With rev-vdW-DF2//r2SCAN+rVV10, we obtain for the reaction O-H* + Hf(MeCp)2Me2 → O-Hf(MeCp)2Me* + CH4 (Hf(MeCp)2Me2 = dimethylbis(methylcyclopentadienyl)hafnium) at a full inhibitor layer of bis(dimethylamino)dimethylsilane (bound by SiMe2(NMe2)2 + H* → SiC4H12N* + C2H7N; 2.1 per nm²), less one molecule per cell, on amorphous SiO₂ with 4.1×10¹⁴ OH/cm² (1.45 nm² supercell) (remark: not checked against measurements; one patch of a glass that a learned potential made; the reference layer relaxed to a lower form; the slab has a lower form) a ΔE_TS (vs. separated reactants) of 0.10 eV, a reaction barrier from the adsorbed state of 0.90 eV, a ΔE_TS = E_TS(with inhibitor) − E_TS(without inhibitor), best site on each surface of 0.55 eV, a reaction energy before product desorption, relative to the separated reactants of -1.83 eV and a reaction energy from the separated reactants to the separated products of -1.95 eV.